Task: estimate the PBEsol result for the (112̄0) C₂SbSnZr₄ surface (space group #187) (6.7 Å thick film).
Answer: density of states within about 0.2 eV of the Fermi energy 0.617 states/eV per atom

Task: estimate the HSE06 result for the (11-20) surface of CdHg4Se2Te3 (space group R3m) (6.8 Å film).
Answer: computed band gap 1.48 eV

Task: estimate the HSE06 result for a neutral vacancy on the Ag sublattice in Ag₄CaPd₂ (space group #139) (periodic cell with 28 atoms).
Answer: density of states within about 0.4 eV of the Fermi energy 0.258 states/eV per atom

Task: estimate the r2SCAN+SOC result for the (101) Mo₃Ta₂V surface (space group #123) (9.0 Å thick film) (remark: doubtful: it includes the strain energy of another functional's geometry).
Answer: γ_surf 3.24 J/m²

Task: estimate the PBEsol result for a Br substitutional on Cl (site 1 of 2) in Cl₂CuGaI₂ (space group #1) (1 in every 12 substituted).
Answer: energy of substitution 0.24 eV

Task: estimate the LDA result for a Ti substitutional on Co in AlCo₂Fe (space group #225) (1 in every 16 substituted) (remark: doubtful: it includes the strain energy of another functional's geometry).
Answer: energy of substitution 0.53 eV

Task: estimate the r2SCAN result for BiIn (space group #10).
Answer: density of states within about 0.4 eV of the Fermi energy 0.490 states/eV per atom

Task: estimate the r2SCAN result for a Te substitutional on Se (next to 2 Cd and 4 Mg) in Cd₄Mg₂S₃Se₃ (space group #10) (1 in every 6 substituted).
Answer: unit-cell parameter a 6.796 Å, length of lattice vector b 3.927 Å, c-axis length 9.605 Å, mean dopant-site bond length (CN = 6) 2.852 Å and change in cell volume per atom 2.274 %